First-principles data

1. hexagonal lanthanum sesquioxide, Y-Y pair (Y_La–Y_La), charge -1, spin 1/2, about C1 symmetry, nucleus: Y with 7 O at 2.22 to 2.95 Å, part of the defect, 5.26 Å from the atom with the most spin: HSE06 (remark: the defect's images may have set the spin's place; the isotropic part lacks core polarization) ⁸⁹Y principal hyperfine coupling constant (smallest in magnitude) 0.77 MHz, intermediate-magnitude principal value of the ⁸⁹Y hyperfine tensor 2.39 MHz, largest-magnitude principal component of A(⁸⁹Y) 2.68 MHz
2. o-hafnium(IV) oxide (Pca21), Zr-Y pair (Zr_Hf–Y_Hf), charge 0, spin 1/2, about C1 symmetry, nucleus: Y with 7 O at 2.15 to 2.43 Å, part of the defect, 4.67 Å from the atom with the most spin: HSE06 (remark: the electron may be partly the host's own; the isotropic part lacks core polarization) ⁸⁹Y principal hyperfine coupling constant (smallest in magnitude) -0.98 MHz, intermediate-magnitude principal value of the ⁸⁹Y hyperfine tensor -1.02 MHz, largest-magnitude principal component of A(⁸⁹Y) -5.87 MHz